Simulation summary

formula & space group & system & functional & Os nearest-neighbour distance at the dislocation core [angstrom] & Löwdin atomic charge of Os at the dislocation core [e] & separation between the most favourable binding site and the centre of the dislocation core [angstrom] & excess Voronoi volume of its most stable site in the clean dislocation core [%] \\
\hline
Ta (elemental tantalum) & Im-3m & substitutional Os on the Ta site at the 1/2⟨111⟩ 71° mixed dislocation, Burgers vector 1/2⟨111⟩, line along ⟨111⟩, glide plane (110), one defect per 8.5 Å of line & PBEsol & 2.52 & 0.24 & 1.4 & -4.4 \\